Calculated properties

Q: What does PBEsol on HSE06 geometries give for a pair made of H in an interstitial position and C at the Al position in sapphire (aluminum oxide) (charge -1, spin 1/2, about C1 symmetry) (remark: this charge is never the stable one)?
A: The total aluminum spin population is 0.03 electrons, the total carbon spin population is 0.66 electrons, the total hydrogen spin population is 0.03 electrons and the total oxygen spin population is 0.28 electrons.

Q: What does r2SCAN on HSE06 geometries give for Ge on N's site in wurtzite AlN (P63mc) (charge +1, spin 1, about Cs symmetry)?
A: The total aluminum spin population is 0.45 electrons, the total germanium spin population is 0.92 electrons and the total nitrogen spin population is 0.64 electrons.